Computed values

r2SCAN + transition-state theory with r2SCAN vibrations predicts that Ta2Si [I4/mcm, #140] (0.2 at.% excess Ta) (remark: this method missed its lab check on diffusion in compounds; a lower path may exist) has a diffusion activation energy Q of Ta in the c direction at 300 °C (net atomic transport, not tracer) of 2.50 eV, a log₁₀ of the c-axis Ta diffusivity for net mass transport (not the tracer diffusivity) in cm²/s at 100 °C of -37.4, a log₁₀ of the c-axis Ta diffusivity for net mass transport (not the tracer diffusivity) in cm²/s at 300 °C of -25.6, a log₁₀ of the c-axis Ta diffusivity for net mass transport (not the tracer diffusivity) in cm²/s at 400 °C of -22.3, a pre-exponential factor of the net-transport (non-tracer) diffusion coefficient of Ta along the c axis of 0.0003 cm²/s and a c-axis diffusion activation volume of Ta for net transport, not tracer diffusion of 0.29 atomic volumes.